DFT results

LAK gives Cu4Ni (C2/m) ((001) biaxial strain, ε_∥ = +3%, ε_⊥ = 0) a density of electronic states g(E) within roughly 0.2 eV on either side of the Fermi level of 0.472 states/eV per atom.
PBE+D3(BJ) predicts that ScVI6 (P-31m) has a density of electronic states g(E) within roughly 0.2 eV on either side of the Fermi level of 0.767 states/eV per atom, a DOS spin polarization near E_F of 99.87 % and a maximum atom-resolved spin moment of 1.874 μ_B.
PBEsol gives Si4C3Ge (Amm2) a density of electronic states g(E) within roughly 0.2 eV on either side of the Fermi level of 0.110 states/eV per atom.
PBE predicts that ZrCo2NiGe4 (Pm) (on the lattice of ZrPt2NiGe4) has a density of electronic states g(E) within roughly 0.2 eV on either side of the Fermi level of 0.658 states/eV per atom.